Calculated properties

compound	symmetry	case	functional	remark	result
amorphous HfO2 with 6.7 F per nm²	-	C atom (bonded to 3 H and C; C-C 1.53 Å) of intact adsorbed Ru(EtCp)2, coverage 0.84 per nm²	r2SCAN ΔSCF on r2SCAN+rVV10 geometries	its lab check passed, but had no case like this; one small patch, and a learned potential made the glass; the surface is metastable, as it has a lower form	C 1s BE (vs. E_vac of the adsorbate-free surface, one-point calibration to experiment) 290.30 eV
oxidation of the Ge-Si bond in the SiGe cluster model GeH₂F-SiH₃ by aqueous peracetic acid	-	1 M etchant, +3 explicit H2O, multi-step oxidation	ωB97M-V/SMD//B3LYP-D4	this method missed its lab check; ωB97M-V's barriers for Ge and SiGe are far above those from measured etch rates	effective activation Gibbs energy at 25 °C (maximum rise above the lowest preceding minimum, reactants included) 91.7 kJ/mol; log10(k_Eyring/s⁻¹) per bond at 25 °C with 1 mol/L etchant -3.3; log10 of the dilute-limit bimolecular TST rate constant per bond in M⁻¹ s⁻¹ at 25 °C -3.3
amorphous Ga2O3	-	Ga atom (bonded to 4 O; 3.02 Å from the defect) at an O vacancy (charge +2; the missing O was bonded to 3 Ga; nearest metals Ga at 2.1 Å, Ga at 2.2 Å, Ga at 3.0 Å, Ga at 3.1 Å and Ga at 3.3 Å)	r²SCAN	such values missed their lab check; a learned potential made the glass	gallium-71 quadrupolar coupling C_Q -18.6 MHz; asymmetry parameter η of the electric field gradient tensor 0.83
HI* dissociation into H* and I* on N(CH₃)₂-covered Mo(110) (N(CH₃)₂ coverage 4.5 nm⁻²)	-	supercell area of 1.12 nm²	optB88-vdW//rev-vdW-DF2	not checked against measurements; the layer rearranges into a higher form than its reference, and a lower one may exist	ΔE of reaction with adsorbates at infinite separation -2.33 eV
gaseous Ti(MeCp)I3	-	name: triiodo(methylcyclopentadienyl)titanium	G0W0@ωB97X-D3(BJ)//ωB97X-D3(BJ)	not checked against measurements	ionisation energy of occupied level 1, counted from the highest, degenerate levels grouped 8.7 eV; ionisation energy of occupied level 2, counted from the highest, degenerate levels grouped 8.8 eV; ionisation energy of occupied level 3, counted from the highest, degenerate levels grouped 9.9 eV; ionisation energy of occupied level 4, counted from the highest, degenerate levels grouped 10.0 eV; ionisation energy of occupied level 5, counted from the highest, degenerate levels grouped 10.4 eV; ionisation energy of occupied level 6, counted from the highest, degenerate levels grouped 10.5 eV
BN	P63mc	wurtzite structure, in shear on (0001) along [1-100], other stresses relaxed	RPBE	the same calculation in r2SCAN missed its lab check; in r2SCAN an instability sets in before the peak	ideal shear strength (first maximum of the true stress) 67.5 GPa
CH₄ precursor or reactant on an unpassivated monoclinic ZrO₂(001) surface	-	molecular adsorption, coverage 0.93 nm⁻²	r2SCAN+rVV10	the surface is metastable, as it has a lower form	shortest bond from adsorbate H to surface Zr 2.63 angstrom; largest change in C-H bond length on adsorption 0.008 angstrom
Si₃N₄ capped with SiO₂	-	N atom (bonded to 3 Si at 1.70 to 1.76 Å; 2.9 Å from the defect's centre; 6.2 Å into the amorphous Si3N4 from the other interface) at an N vacancy (charge 0; spin moment 1 μB; 6.2 Å into the amorphous Si3N4 from the interface) in a stack	r2SCAN ΔSCF on HSE06 geometries	atoms' shifts narrowly missed their lab check; one small model of the interface; the mean of any spin-split line	XPS binding-energy shift of N 1s from the same atom's defect-free value -0.34 eV
substitutional La on the Ti site in the TiN(001)/m-HfO₂(010)/TiN(001) MIM stack, O-rich by 7.5 per nm²	-	at interface 1 in the electrode's terminating plane, bound to 5 N + 1 O, defect density 9.4×10¹³ per cm²	r²SCAN	one site in one model; only its sign was checked against measurements	electron barrier shift (positive for an increase in effective work function) -0.02 eV
protonolysis reaction HfI₄ + HN(CH₃)₂ → Hf(N(CH₃)₂)I3 + HI in the gas phase	-	-	transition-state theory with Eckart tunneling on ωB97M-V//ωB97X-D3(BJ)	this method missed its lab check on rates	log10(k_∞/cm³ molecule⁻¹ s⁻¹) at 100 °C -20.8; log10(k_∞/cm³ molecule⁻¹ s⁻¹) at 200 °C -19.3; log10(k_∞/cm³ molecule⁻¹ s⁻¹) at 300 °C -18.3; log10(k_∞/cm³ molecule⁻¹ s⁻¹) at 400 °C -17.6
amorphous Ga-Zn oxide (Ga:Zn = 1:2)	-	O atom (bonded to 1 Ga and 2 Zn; 2.82 Å from the defect) at an O vacancy holding one H (charge -1; as H on metal; the missing O was bonded to 3 Ga; nearest metals Ga at 1.5 Å, Ga at 1.9 Å, Ga at 2.0 Å, Zn at 2.5 Å and Zn at 3.4 Å)	r²SCAN	not checked against measurements; a learned potential made the glass; it may ionize in a larger cell; metals trap two of the electrons, and in HSE06 such forms are almost never as stable as charge +1; without the cell's charged background, about 0.2 eV higher per unit of positive charge; with the core hole its sign may differ	initial-state ΔBE(O 1s) vs. the O mean in the defect-free film -0.63 eV; O 1s binding energy shift in the initial-state approximation, relative to the same atom without the defect 0.07 eV
pristine Rh(111)	-	ordered monolayer of the phosphonic acid C12H27O3P (R-PO(OH)2 → RPO3H* + ½ H2, R = dodecyl)	rev-vdW-DF2	this kind of calculation missed its lab check	surface coverage that minimizes the energy per molecule (out of 3.22, 4.02 and 4.6) 4.60 molecules/nm²
reaction CH4* → CH3* + H* on Al-terminated γ-TiAl(110) precovered with 4.4 Al(CH3) per nm²	-	supercell area of 1.37 nm²	harmonic transition-state theory on optB88-vdW//rev-vdW-DF2	the same calculation in rev-vdW-DF2 missed its lab check on clean surfaces' barriers	log10 k_fwd (s⁻¹) at 200 °C -7.4; log10 k_fwd (s⁻¹) at 300 °C -4.3; log10 k_fwd (s⁻¹) at 400 °C -2.1; log10 of the reverse rate constant in s⁻¹ at 300 °C, per site at unit coverages 2.5; log10 of the reactive sticking coefficient at 300 °C, neglecting site blocking by the layer -15.5
Mo(PF₃)₆_ad on the Si termination of tetragonal MoSi₂(112) already bearing I adatoms at an areal density of 3.6 nm⁻²	-	supercell area of 1.65 nm²	optB88-vdW//rev-vdW-DF2	the same calculation in rev-vdW-DF2 missed its lab check on clean surfaces	E_ad (negative = bound) -0.92 eV; adsorption energy difference from the bare surface (positive if weaker) -0.18 eV
reaction of SiF₃–NHBH₂ (model compound for SiBN) with HF and the H₃O⁺ ion that cleaves the Si–N linkage in water	-	reactants plus 3 explicit H2O, preformed etchant complex conc. 1 M, associative mechanism	ωB97M-V/C-PCM//B3LYP-D4	this method missed its lab check; in ωB97M-V/SMD it lies below a neighboring minimum, so is no barrier from that side	ΔG(TS3, Si–N cleavage) vs. separated reactants at 25 °C 14.2 kJ/mol
In-Ga-O in the amorphous phase (In:Ga at. ratio 1:2)	-	Ga atom (bonded to 4 O; 2.83 Å from the defect) at an O vacancy with one H 3.4 Å away (charge +1; as H on metal; the missing O was bonded to 1 In and 3 Ga; the metals nearest to the vacant site are Ga at 1.8 Å, Ga at 2.0 Å, Ga at 2.2 Å, In at 2.7 Å and Ga at 3.3 Å)	HSE06 on r2SCAN geometries	such values missed their lab check; a learned potential made the glass	gallium-71 quadrupolar coupling C_Q 30.4 MHz
antiferrodistortive strontium titanate	-	Ag on the Ti site, charge -2, spin 1/2, about Ci symmetry, nucleus: Ti with 6 O at 1.80 to 2.02 Å, 3.89 Å from the atom with the most spin, mean of 2 alike	HSE	not checked against measurements; some of the distortion may be the host's own	e²qQ/h of ⁴⁷Ti -31.2 MHz; η_Q 0.62
amorphous In-Zn oxide (In:Zn = 2:1)	-	O atom (bonded to 3 In and 1 Zn at 2.13 to 2.23 Å), defect-free, quenched sample 8	r²SCAN	such values missed their lab check; a learned potential made the glass	oxygen-17 quadrupolar coupling C_Q -1.66 MHz; asymmetry parameter η of the electric field gradient tensor 0.76
diamond cubic Si	Fd-3m	Pt on Si's site next to S on Si's site, charge -1, spin 1/2, about Cs symmetry, nucleus: Si with 4 Si at 2.36 to 2.37 Å, 5.96 Å from the atom with the most spin, mean of 2 alike	HSE	this charge is never the stable one; the isotropic part lacks core polarization	Fermi-contact hyperfine coupling a for silicon-29 -31.1 MHz; b(²⁹Si) (A∥ = a + 2b) -3.89 MHz
a-Hf₀.₅Zr₀.₅O₂/a-SiO₂ stack	-	O atom (bonded to 1 Si at 1.64 Å and 2 Hf at 2.15 to 2.27 Å; 2.6 Å from the defect's centre; 0.2 Å into the amorphous SiO2 from the interface) at interstitial H (charge -1; 0.5 Å into the amorphous SiO2 from the interface) in a stack	PBEsol ΔSCF on HSE06 geometries	atoms' shifts narrowly missed their lab check; one small model of the interface; includes a wider rearrangement of the stack; includes this model's interface dipole	O 1s chemical shift from the average binding energy in the bulk-like region of the amorphous Hf₀.₅Zr₀.₅O₂ in the absence of the defect 0.85 eV; O 1s core-level shift in the initial-state approximation, relative to the average for atoms inside the amorphous Hf₀.₅Zr₀.₅O₂ in the absence of the defect 0.10 eV; final-state shift ΔE_FS(O 1s) vs. the mean line inside a-Hf₀.₅Zr₀.₅O₂ without the defect 0.75 eV
Se-substituted SnO₂ (P42/mnm, Sn-site dopant fraction x = 4.17%, N_Se = 1.1×10²¹ cm⁻³)	-	periodically doped with neutral impurities, r2SCAN cell parameters from before doping, excluding SOC	r²SCAN	not checked against measurements; one dopant per cell can't show mixed charge states	number of mobile carriers per dopant in the bands of the host 0.00
bare wurtzite ZnO(10-10)	-	O atom (in C2H3O2; bonded to C, and to Zn of the surface; one of 2 alike) of reacted acetic acid (split into C2H3O2 (on Zn) and H (on O)), coverage 0.75 per nm²	r2SCAN ΔSCF on r2SCAN+rVV10 geometries	not checked against measurements; other products may be lower	O 1s core-level shift (CLS) from the line of O bound to C in gas-phase AcOH -1.19 eV; initial-state contribution to the O 1s core-level shift relative to O bonded to C in gas-phase AcOH 0.61 eV; final-state term of ΔBE(O 1s) vs. gas-phase AcOH (reference O bonded to C) -1.80 eV
wurtzite aluminum nitride	P6₃mc	Zn on the Al site neighboring an Al vacancy defect, charge -1, spin 3/2, about Cs symmetry, nucleus: Al with 4 N at 1.86 to 1.89 Å, 5.02 Å from the atom with the most spin, mean of 2 alike	HSE	-	e²qQ/h of ²⁷Al -2.75 MHz; η_Q 0.82; net unpaired spin inside the atomic Voronoi polyhedron -0.001 electrons; atomic s spin population ρ_s (PAW sphere) -0.003 electrons; p-orbital spin population in the atom's PAW sphere -0.005 electrons; d-orbital spin population in the atom's PAW sphere 0.004 electrons
Mo₄₈N₁₂O₄₀ in the amorphous state	-	formed by rapid cooling of the melt	GGA-PBEsol	a learned potential made the glass	shortest N–N distance 2.54 angstrom; closest N···O contact 2.36 angstrom; closest N···Mo contact 1.88 angstrom; shortest O–O distance 2.34 angstrom; closest O···Mo contact 1.77 angstrom; shortest Mo–Mo distance 2.19 angstrom
AlN (wurtzite), Mg content 8.33% and Hf content 8.33% of cation sites	-	(0001) epitaxial film, +2% biaxial strain, alloy modeled by one Al₄₀Mg₄Hf₄N₄₈ SQS, polarization reversal of 48 formula units along the lowest path found without constraints	r2SCAN+rVV10	-	volume per cation site at the transition state 22.39 Å³; axial ratio c/a at the transition state 1.528; calculated band gap (at the transition state) 3.0 eV
In-Ga-O in the amorphous phase (In:Ga at. ratio 2:1)	-	O atom (bonded to 2 In and 1 Ga; 3.78 Å from the defect) at an O vacancy (charge 0; the missing O was bonded to 3 In; nearest metals In at 1.7 Å, In at 2.0 Å, In at 2.2 Å, In at 3.2 Å and In at 3.3 Å)	r²SCAN	not checked against measurements; a learned potential made the glass; with the core hole its sign may differ	initial-state ΔBE(O 1s) vs. the O mean in the defect-free film -0.03 eV; O 1s binding energy shift in the initial-state approximation, relative to the same atom without the defect 0.10 eV
formation of cyclo[C(CH)CCCCH(O)]* and H* from cyclo[C(CH)CCCHCH(O)]* on the Ir(100) facet	-	-	optB88-vdW//rev-vdW-DF2	the same calculation in rev-vdW-DF2 missed its lab check	E_a from the adsorbed reactant 1.06 eV
bare bixbyite Y2O3(111)	-	reaction YCl3(NH3)2* + 3 H* (on O) → Y vacancy holding 3 H + YCl3(NH3)2(g) at a top Y atom (originally bonded to 5 O), 1.94 nm² cell	r2SCAN+rVV10	not checked against measurements; a state may be metastable	desorption energy (E_des) of the etch product 5.84 eV
H₃PO₄-facilitated reaction of water with Si(SiH₃)₂F-SiH₃ (a silicon cluster model) that breaks the Si–Si bond in aqueous solution	-	3 extra explicit H2O, [etchant] = 1 M, associative pathway	PBE0-D3(BJ)/SMD//B3LYP-D4	this method missed its lab check	G(product complex) − G(separated reactants) at 25 °C -44.4 kJ/mol
planar-constrained hexagonal h-AlN with 8.33% of the cations replaced by Sb	-	cell and ions relaxed to zero stress, single Al₄₄Sb₄N₄₈ SQS cell	r2SCAN+rVV10	-	effective CN of Al 4.5; d_mean(Al), bond length 1.954 angstrom; effective CN of Sb 4.3; d_mean(Sb), bond length 2.191 angstrom; effective CN of N 4.4; d_mean(N), bond length 1.961 angstrom
polar o-Hf₀.₅Zr₀.₅O₂ co-doped with cation-site La (6.25%) and anion-site H (3.12%)	-	unstressed, one Hf₁₅Zr₁₅La₂O₆₂H₂ SQS, uniform polarization inversion, SA-type oxygen displacement across the cation planes, Pbcm structure on the path	HSE06 on r2SCAN+rVV10 geometries	not checked against measurements	ΔE_sw (switching barrier) 167.5 meV per formula unit
Ga-Zn-O in the amorphous phase (Ga:Zn at. ratio 1:5)	-	Zn atom (bonded to 3 O; to 4 O without the defect; 1.83 Å from the defect) at an O vacancy (charge 0; the missing O was bonded to 1 Ga and 3 Zn; nearest metals Zn at 1.4 Å, Zn at 1.8 Å, Zn at 1.9 Å, Ga at 3.0 Å and Zn at 3.4 Å)	r²SCAN	not checked against measurements; a learned potential made the glass; includes a lasting rearrangement of the glass; with the core hole its sign may differ	initial-state ΔBE(Zn 1s) vs. the Zn mean in the defect-free film 0.41 eV; Zn 1s binding energy shift in the initial-state approximation, relative to the same atom without the defect 0.64 eV